{"compound": "O on the N site of a two-Si-coordinated N dangling bond near the interface of Si3N4 on the polar surfaces of GaN", "system": "2.5 Å into the amorphous Si3N4 from interface 2, the N face, (000-1), of GaN against Si3N4", "method": "HISS", "remark": "one site in one model; shallow levels aren't counted; its depth differs with its charge", "stable charge state q at E_F = E_V (GaN) [e]": 2, "stable charge state at the CBM of GaN [e]": 0.00}
{"compound": "H-decorated V_O near the interface between Al2SiO5 and GaN(0001)", "system": "1.1 Å into the amorphous Al2SiO5 from interface 2, the N face, (000-1), of GaN against Al2SiO5", "method": "DFT-HSE06", "remark": "one site in one model; shallow levels aren't counted; the passivant doesn't stay bonded at the defect; includes a wider rearrangement of the stack; its depth differs with its charge", "stable charge state q at E_F = E_V (GaN) [e]": 3, "stable charge state at the CBM of GaN [e]": 1}
{"compound": "Si on Ga's site with added H near the interface of Al2O3 on GaN(0001)", "system": "3.5 Å into the GaN from interface 1, the Ga face, (0001), of GaN against Al2O3", "method": "DFT-HSE06", "remark": "one site in one model; shallow levels aren't counted; the passivant doesn't stay bonded at the defect; its depth differs with its charge", "stable charge state q at E_F = E_V (GaN) [e]": 2, "stable charge state at the CBM of GaN [e]": 0.00}
{"compound": "a Ga dangling bond (backed by three N) with added SH near the interface of HfO2 on GaN(0001)", "system": "0.7 Å into the GaN from interface 1, the Ga face, (0001), of GaN against HfO2", "method": "HISS", "remark": "one site in one model; shallow levels aren't counted; a lower structure may be missing; the passivant also bonds to other atoms; its depth differs with its charge", "stable charge state q at E_F = E_V (GaN) [e]": 2, "stable charge state at the CBM of GaN [e]": 0.00}
{"compound": "a Ga vacancy with added H near the interface of SiO2 on the polar faces of GaN", "system": "3.3 Å into the GaN from interface 1, the Ga face, (0001), of GaN against SiO2", "method": "TASK", "remark": "one site in one model; shallow levels aren't counted", "stable charge state q at E_F = E_V (GaN) [e]": 0.00, "stable charge state at the CBM of GaN [e]": -2}